First-principles data

[DFT-r2SCAN] hexagonal MnAl6Si2 (P-62m), (10-10) slab, t_film = 11.8 Å: WF = 3.69 eV
[rev-vdW-DF2] SnSi4C3Ge2 (Imm2), sheet, 1 layer (remark: doubtful): WF = 5.00 eV
[r2SCAN+SOC] cubic Ba2Sr6Au (Fm-3m), (111) slab, t_film = 14.1 Å: WF = 2.57 eV
[DFT (LDA)] bcc vanadium metal, (001) slab, t_film = 10.4 Å: WF = 4.04 eV [measured: V (Im-3m): work function = 4.12 eV (thermionic)]